Computed values

When the intermediate (local minimum) of Ge-O bond breaking in Ge(OGeH3)2(OH)-OGeH3 (GeO2 cluster model) by HF and H3O⁺ in water (3 further explicit waters, etchant at 1 mol/L, its parts already together, associative path; at this point: adduct) is calculated with B3LYP-D4/C-PCM, the r(Ge–O_leaving) is 1.963 angstrom, the new Ge–F bond length is 1.880 angstrom and the angle subtended at the central atom by the added group and the leaving group is 178 degrees.
When vacant O site in amorphous In–Zn oxide (In:Zn = 5:1) (174-atom supercell, sample 7) is calculated with r2SCAN + transition-state theory (remark: a learned potential made the glass; not checked against measurements; corrected for the glass's own relaxation), the log10 of the frequency factor D0 for diffusion in cm²/s, charge +2, 100–400 °C is -1.1.
We ran HSE06 on arsenic substituting for germanium (As(Ge)) in tetragonal GeO2 (charge 0, spin 1/2, about D2h symmetry, nucleus: Ge with 6 O at 1.86 to 1.91 Å, 3.45 Å from the atom with the most spin, mean of 4 alike) (remark: this charge is never the stable one) and found that its ⁷³Ge NQCC (eQV_zz/h) is 19.0 MHz, its electric field gradient asymmetry parameter is 0.64, its Voronoi atomic spin population ρ is 0.005 electrons, its atomic s spin population ρs (PAW sphere) is 0.005 electrons, its p-orbital spin population in the atom's PAW sphere is 0.001 electrons and its integrated d spin density inside the atomic PAW sphere is 0.001 electrons.
We ran TASK on an N vacancy near the SiO2/polar-Al0.25Ga0.75N interfaces (interface 2: N-polar Al0.25Ga0.75N(000-1) against SiO2, site 5.8 Å into Al0.25Ga0.75N with 2 Al and 2 Ga neighbours) (remark: one site in one model; includes a wider rearrangement of the stack; not converged with the cell's size; an unsure charge correction; the same calculation in HSE06 missed its lab check) and found that its effective correlation energy U for defect charge q = +2 is -0.26 eV.
We ran RPBE//rev-vdW-DF2 on the reaction Al(CH3CH(CH2)CH3)2(Cp)* → Al(CH3CH(CH2)CH3)2* + (Cp)* on Al/Cu-terminated θ-CuAl2(101) (remark: only an estimate, as no saddle converged; the reactant is unbound in this method, so this means little) and found that its forward activation barrier from the adsorbed reactant is 0.37 eV.
We ran BEEF-vdW on rev-vdW-DF2 geometries on an ordered monolayer of the phosphonic acid C11H26NO3P (R-PO(OH)2 → RPO3H* + ½ H2, R = 11-aminoundecyl) on pristine Ta(110) (surface density 3.72 molecules per nm², 2 in each cell) (remark: this kind of calculation missed its lab check; such changes were mostly too negative; its size may be too small, as electrons may leak into the layer) and found that its coating-induced work function change is -3.08 eV.
When Li on Ga's site next to a vacancy of N in wurtzite GaN (P63mc) (charge 0, spin 1/2, about Cs symmetry) is calculated with r2SCAN on HSE06 geometries (remark: this charge is never the stable one), the summed spin population Σρ(Ga) is 0.59 electrons, the summed spin population Σρ(Li) is 0.05 electrons and the summed spin population Σρ(N) is 0.36 electrons.
We ran harmonic transition-state theory on r2SCAN+rVV10//rev-vdW-DF2 on the reaction Al(CH3)3* → Al(CH3)2* + CH3* on Al/Rh-terminated RhAl(110) precovered with 3.0 PF3 per nm² (1.01 nm² cell) (remark: the same calculation in rev-vdW-DF2 missed its lab check on clean surfaces' barriers) and found that its log10 of the reverse rate coefficient in s⁻¹ per surface site at 300 °C, for unit coverages of the reacting species is 7.8 and its log10 γ (reaction probability per gas-phase collision with the surface, no blocking by the layer, 300 °C) is 0.0.
When the bond-breaking step CH3OH* → CH3O* + hydrogen adatom on ruthenium (10-15) with a preadsorbed CO density of 8.9 nm⁻² (simulation cell of 1.35 nm² in the surface plane) is calculated with optB88-vdW//rev-vdW-DF2 (remark: the same calculation in rev-vdW-DF2 missed its lab check on clean surfaces' barriers; the layer rearranges into a higher form than its reference, and a lower one may exist; the search may have missed a lower arrangement of the layer; any barrier to entering the layer is left out), the transition-state energy referenced to the vapour-phase reactant is -0.33 eV.
When an O atom (bonded to 2 Ga and 2 Zn; 3.11 Å from the defect) at an O vacancy (charge 0; the missing O was bonded to 4 Zn; nearest metals Zn at 1.6 Å, Zn at 1.8 Å, Zn at 1.9 Å, Zn at 2.6 Å and Ga at 3.5 Å) in amorphous phase of In-Ga-Zn-O with 1:3:6 cation stoichiometry is calculated with r2SCAN (remark: such values missed their lab check; a learned potential made the glass), the ¹⁷O QCC (C_Q) is 3.58 MHz and the quadrupolar asymmetry parameter ηQ is 0.83.
We ran transition-state theory with Eckart tunneling on r2SCAN-D4//ωB97X-D3(BJ) on the gas-phase silylation Ir(EtCp)(CO)2 + SiH4 → Ir(SiH3)(CO)2 + EtCpH (EtCpH: 1-ethylcyclopentadiene) (remark: not checked against measurements) and found that its log10 of the high-pressure-limit rate constant (cm³ molecule⁻¹ s⁻¹) at 100 °C is -29.5, its log10 of the high-pressure-limit rate constant (cm³ molecule⁻¹ s⁻¹) at 200 °C is -26.2, its log10 of the high-pressure-limit rate constant (cm³ molecule⁻¹ s⁻¹) at 300 °C is -24.0 and its log10 of the high-pressure-limit rate constant (cm³ molecule⁻¹ s⁻¹) at 400 °C is -22.4.
When a recoiling Mo atom in MoS2 (2H polytype, bonded to 6 S, 150-atom cell at 0 K, at r2SCAN+rVV10's lattice, kicked along [-0.32 1 -0.68 -0.47], 16° from pointing at a bonded neighbour, on a line that passes 0.7 Å from the S atom 2.3 Å ahead, one trajectory after a recoil of 22.6 eV) is calculated with r2SCAN molecular dynamics, the E_pot(t = 766.52 fs) − E_pot(perfect crystal) is 13.16 eV and the E_pot(t = 1146.71 fs) − E_pot(perfect crystal) is 9.71 eV.
When the gas-phase dissociative ionization e⁻ + SbCl2(OSiMe3) → SbCl(OSiMe3) + Cl⁺ + 2 e⁻ is calculated with r2SCAN-D4//ωB97X-D3(BJ) (remark: not checked against measurements), the reaction threshold energy from thermochemistry at 0 K is 16.58 eV.
When gaseous IrCl3 (name: iridium trichloride) is calculated with binary-encounter-Bethe (BEB) theory on G0W0 levels//ωB97X-D3(BJ) (remark: not checked against measurements), the ionization rate constant Kiz for Maxwellian electrons at Te = 2 eV is 4e-16 m³/s, the ionization rate constant Kiz for Maxwellian electrons at Te = 3 eV is 3.4e-15 m³/s, the ionization rate constant Kiz for Maxwellian electrons at Te = 5 eV is 2.3e-14 m³/s and the ionization rate constant Kiz for Maxwellian electrons at Te = 10 eV is 1.2e-13 m³/s.
We ran r2SCAN on an As_2O≡Ga• centre near the interface of Al2O3 on cation-terminated In0.5Ga0.5As(001) (0.5 Å into the In0.5Ga0.5As from interface 1, the upper cation-terminated (001) face of In0.5Ga0.5As against Al2O3, total charge 0, reaction: Ga-H → H in one of that atom's back bonds) (remark: one path at one site in one model; the bonds that change differ from those named; only H's modes are counted, with one too many at the saddle; not checked against measurements) and found that its ZPE correction to the forward barrier (H) is -0.060 eV, its zero-point correction to the forward migration or reaction barrier for ²H is -0.043 eV, its zero-point energy correction to the reverse barrier for hydrogen is -0.044 eV, its ΔE_ZPE,rev (D) is -0.031 eV, its zero-point vibrational energy (ZPVE) correction to the energy of reaction, with H is -0.016 eV and its zero-point vibrational energy (ZPVE) correction to the energy of reaction, deuterium case is -0.011 eV.
When Ga+P co-substituted Hf0.5Zr0.5O2 with the tetragonal P42/nmc structure (cation-site fractions: 9.38% Ga, 9.38% P) (fully relaxed Hf13Zr13Ga3P3O64 supercell, one special quasi-random structure) is calculated with r2SCAN+rVV10 (remark: the tetragonal cell is distorted, and is tetragonal only on average), the average Bader charge of Ga is 2.02 e, the average Bader charge of Hf is 2.74 e, the average Bader charge of Zr is 2.69 e, the average Bader charge of P is 3.88 e and the average Bader charge of O is -1.38 e.